Calculated properties

When CrMn2AlN (P4/mmm) is calculated with rSCAN (remark: doubtful: it includes the strain energy of another functional's geometry), the E_f is -0.2 eV per atom.
We ran rVV10 on PbPdHfO4 (I4mm) and found that its E_f is -1.7 eV per atom.
We ran DFT (PBE) on RuCoNi (P3m1) and found that its E_f is 0.2 eV per atom.
When Sn2CO2 (I-4m2) is calculated with MACE-MPA-0+D3(BJ) (machine-learned potential), the E_f is -0.6 eV per atom.
We ran PET-MAD-S 1.6 (machine-learned potential) on ordered MgSe0.4Te0.6 (R3m) and found that its E_f is -1.2 eV per atom.
In the lab, SnS (Pnma) shows a formation enthalpy of -0.5275 eV/atom (298 K). We ran DFT-LDA on rock-salt SnS (Fm-3m) and found that its E_f is -0.6 eV per atom.
We ran PET-OMat-S (machine-learned potential) on TiNbSiGe (Pmmm) and found that its E_f is -0.4 eV per atom.
We ran DFT (PBE) on ordered GaAs0.5Sb0.5 (Ima2) and found that its E_f is -0.2 eV per atom.
When TaAl2 (Fm-3m) is calculated with DFT (PBE), the E_f is 0.6 eV per atom.
We ran PET-OMAD-S (machine-learned potential) on InNa3Se2 (Pmmm) and found that its E_f is -0.6 eV per atom.
When Si2CGe (Pmm2) is calculated with PBEsol+D3, the E_f is 0.4 eV per atom.
In experiments on InSb (F-43m), the formation enthalpy is -30.5 kJ/mol, or -0.158 eV/atom (298.15 K). We ran r2SCAN meta-GGA on InSb (Immm) (remark: doubtful: it includes the strain energy of another functional's geometry) and found that its E_f is 0.0 eV per atom.
Experimentally, SiO2 (amorphous) has a formation enthalpy of -903.49 kJ/mol (298.15 K). We ran DFT (PBEsol) on high quartz (SiO2) and found that its E_f is -2.9 eV per atom.
When MgZn2S2Se (P3m1) is calculated with revTPSS (remark: doubtful: it includes the strain energy of another functional's geometry), the E_f is -0.9 eV per atom.
When W2Se3Te (P-3m1) (P-3m1 order with 24% unlike pairs) is calculated with PBE+D3(BJ), the E_f is -0.4 eV per atom.
We ran PET-OMAD-S (machine-learned potential) on PbZn3S4 (R3m) and found that its E_f is -0.7 eV per atom.
We ran DFT (PBEsol) on ordered AlSb0.5As0.5 (Ima2) and found that its E_f is -0.2 eV per atom.
When NaBaTiBiO6 (F-43m) is calculated with r2SCAN meta-GGA (remark: doubtful: it includes the strain energy of another functional's geometry), the E_f is -2.3 eV per atom.
When Cs2HfPAs (Immm) is calculated with SevenNet-l3i5 (machine-learned potential) (remark: doubtful: it relaxed to a cell whose proportions differ from the given one's by over 8%), the E_f is -0.3 eV per atom.
When Ta3VS10 (Pm) is calculated with vdW-DF-C09, the E_f is -0.8 eV per atom.
When Ti4InAlC2 (P-6m2) is calculated with DFT (PBEsol), the E_f is -0.8 eV per atom.
We ran PET-OMAD-S (machine-learned potential) on ordered In0.5Al0.5 (Cmmm) and found that its E_f is 0.2 eV per atom.
When cubic antiperovskite Ca3GeO is calculated with MACE-MPA-0 (machine-learned potential), the E_f is -1.6 eV per atom.
We ran r2SCAN meta-GGA on SrGa2Sn2 (Imm2) (remark: doubtful: it includes the strain energy of another functional's geometry) and found that its E_f is -0.3 eV per atom.